ωB97X-D3(BJ) gives the gas-phase oxidative addition Pt(acac)2 + CH4 → PtH(acac)2(CH3) (acac: acetylacetonate) a Hirshfeld charge on the Pt in the first reactant of 0.34 e, a C-H distance (reacting bond in the second reactant) of 1.10 Å, a C-H Mayer bond order (reacting bond in the second reactant) of 1.00 and a Hirshfeld charge on the C in the second reactant of -0.17 e.